Computed values

| formula | symmetry | case | functional | result |
|---|---|---|---|---|
| Ba2TlNbO6 | C2/m | - | HSE06 | theoretical lowest direct bandgap 3.870 eV; total energy with respect to the I4/m structure 0.030 meV per atom |
| Al2InGa5As7Sb | No. 6 | uniaxial [001] strain of -1% | HSE06 | theoretical lowest direct bandgap 0.488 eV |
| C16H48Ge4In2P2 | No. 2 | - | HSE06+D3 | theoretical lowest direct bandgap 4.811 eV |
| CdMg3S3Se | No. 38 | - | r²SCAN | theoretical lowest direct bandgap 2.538 eV |